Simulation summary

Crystal & Symmetry & Theory & Remark & Energy of mixing from Ba2TiSnO6 and Sr2TiSnO6 in the Fm-3m structure [meV/atom] \\
\hline
BaSrTiSnO6 & F-43m & PBE0 & doubtful: it includes the strain energy of another functional's geometry & 6.165 \\